Calculated properties

We ran DFT (r2SCAN) on Si at the Σ7 (321)[-111] symmetric tilt grain boundary in fcc Ir (most stable interstitial site, one solute atom per 0.83 nm²) (remark: this method missed its lab check) and found that its segregation energy from a substitutional site in bulk Ir (negative if bound) is -0.69 eV.